Computed values

* C$_{6}$H$_{7}$N$_{3}$O$_{3}$ [P2$_{1}$/c, No. 14], (001) biaxial strain, ε$_{∥}$ = +1.6%, ε$_{⊥}$ = 0: r²SCAN+D3(BJ) (remark: doubtful) electron band mass 4.44 m0
* NbMoWReSe$_{8}$ [Pmm2, No. 25]: OFR2 computed band gap E$_{g}$ 0.00 eV
* molybdenum disilicide [Cmcm, No. 63], using the TiSi$_{2}$ cell parameters: r2SCAN average nearest-neighbor distance ⟨d$_{NN}$⟩ 2.490 Å, average of the 10 shortest interatomic distances from the Mo site 2.656 Å
* ZrSn$_{2}$S$_{6}$ [P$\bar{3}$1c, No. 163]: rev-vdW-DF2 cell volume per atom 23.2 Å3/atom